Simulation summary

According to HSE06 hybrid DFT, La_Hf-Cuᵢ in monoclinic hafnium(IV) oxide in P2₁/c (spin-polarized, total moment 1 μB at charge state +1 and 0 μB at charge state 0) (remark: one vibration describes it poorly; such barriers missed their lab check, and real ones can be far lower) has a classical capture barrier from the configuration-coordinate curves (electron capture at charge +1) of 1.27 eV and a Marcus capture barrier (electron capture at charge +1) of 0.32 eV.
According to r²SCAN+rVV10, the band of the bend of OH bonded to Si (mixed with the Si-O stretch of OH bonded to Si; motion of the slab's own bonds; 5 modes per cell) at the reacting site after the step O-SiMe3* + Si2Cl6 → O-Si(SiCl3)Cl2* + SiMe3Cl (earlier: SiMe3(NMe2) binds at O-H and loses NMe2 as HNMe2; SiCl3 = trichlorosilyl) on hydroxylated (101) face of α-cristobalite SiO₂ with 4.9 OH nm⁻² present as single silanols (simulation cell of 1.6 nm²) (remark: such values missed their lab check in r2SCAN+rVV10; the product may have lower forms) has a harmonic wavenumber (intensity-weighted mean) of 875 cm-1 and a harmonic wavenumber with D in place of H of 722 cm-1.
According to transition-state theory on rev-vdW-DF2//r²SCAN+rVV10, the reaction NH3 → NH2* + H* (dissociative adsorption) on clean Rh(111) (surface supercell of 0.99 nm²) (remark: r2SCAN+rVV10 missed its lab check on barriers; its electronic state is in doubt; r2SCAN+rVV10's magnetism here may be an artefact) has a log10 of the rate of crossing the barrier in s⁻¹ (from the gas at 1 Torr, per free site, 300 °C) of 0.6, a log10 of the rate of crossing the barrier in s⁻¹ (from the gas at 1 Torr, per free site, 400 °C) of 0.9, a log10 of the rate constant of crossing the barrier in s⁻¹ (from the adsorbed state, 100 °C) of -4.1, a log10 of the rate constant of crossing the barrier in s⁻¹ (from the adsorbed state, 200 °C) of -0.6, a log10 of the rate constant of crossing the barrier in s⁻¹ (from the adsorbed state, 300 °C) of 1.6 and a log10 of the rate constant of crossing the barrier in s⁻¹ (from the adsorbed state, 400 °C) of 3.2.
At the r²SCAN molecular dynamics level, the recoil ejection of SiI from the surface of (111)-oriented Si slab terminated with one H per top atom and then given 0.9 I-for-H substitutions per nm² (single trajectory, recoil energy 30.81 eV, whole SiI group kicked along the outward surface normal, 3 Si–Si bonds to the surface, group's Si atom 2.49 Å below the topmost atom, 1.15 nm² cell, 0 K) shows a gain in potential energy (at 8.57 fs) of 0.87 eV, a gain in potential energy (at 17.36 fs) of 2.73 eV, a gain in potential energy (at 26.26 fs) of 4.41 eV, a gain in potential energy (at 35.29 fs) of 5.54 eV, a gain in potential energy (at 44.46 fs) of 6.44 eV and a gain in potential energy (at 53.79 fs) of 7.36 eV.